Compound, System, Theory, Remark, ¹¹⁵In nuclear quadrupole coupling constant (C_Q) [MHz], EFG asymmetry parameter η
InGaZnO4 in the amorphous phase, "In atom (with a share of the trapped electrons; neighbours O at 2.08, 2.21, 2.29 and 2.58 Å; nearest metal Ga at 2.59 Å; 3.55 Å from the defect) at interstitial H (charge -1; as a hydroxyl; nearest metals Zn at 2.4 Å, Zn at 2.5 Å, Ga at 2.5 Å, Ga at 2.5 Å and In at 2.8 Å)", r2SCAN, "such values missed their lab check, which had only other elements; a learned potential made the glass; metals trap two of the electrons, and in HSE06 such forms are almost never as stable as charge +1", -476, 0.60